First-principles data

Calculations on VNi2Bi [P63/mmc, no. 194] with r²SCAN yield a net magnetization of 0.00 μ_B/atom.

Calculations on MgAl3GeN5 [P21, no. 4] with r²SCAN yield a computed minimum direct band gap of 4.16 eV.

With r²SCAN, we obtain for CoSnSi2 [P-1, no. 2] a calculated density of 5.74 g cm⁻³, a formation energy with respect to competing phases of 72 meV atom⁻¹, a cohesive energy Ec of 4.56 eV/atom and a density of states at the Fermi level of 0.31 per eV per atom.

Calculations on Ga2NbO5 [P1, no. 1] with r²SCAN yield a cell volume per atom of 11.8 A^3/atom.